formula & system & method & remark & ⁶⁷Zn quadrupolar coupling constant C_Q [MHz] \\
\hline
InGaZnO4 (amorphous) & Zn atom (bonded to 5 O at 1.92 to 2.44 Å), defect-free, melt-quenched sample 7 & HSE06 on r²SCAN geometries & such values missed their lab check; a learned potential made the glass & -28.7 \\